DFT results

r²SCAN+rVV10 gives the band of the bend of CH bonded to two C and Cu (mixed with the C-C stretch of CH bonded to two C and Cu; C-C stretch of CH bonded to two C; the highest in wavenumber of 8 such; 2 modes per cell) at the reacting site after the step RuCp2 → Ru(C5H5)* + C5H5* on clean Cu(111) surface (0.9 nm² cell) (remark: such values missed their lab check in r2SCAN+rVV10; the product may have lower forms) a harmonic wavenumber (intensity-weighted mean) of 1414 cm-1 and a harmonic wavenumber with D in place of H of 1292 cm-1. rev-vdW-DF2 predicts that the band of the bend of CH bonded to two C and Pt (mixed with the bend of CH bonded to two C and Ir; the 3rd highest in wavenumber of 4 such; 2 modes per cell) at the reacting site after the step Pt(MeCp)Me3 → Pt(MeCp)Me2* + Me* on clean Ir(111) surface (1.0 nm² cell) (remark: such values missed their lab check in r2SCAN+rVV10; other bonds also changed, which the equation doesn't show; the product may have lower forms) has a harmonic wavenumber (intensity-weighted mean) of 894 cm-1.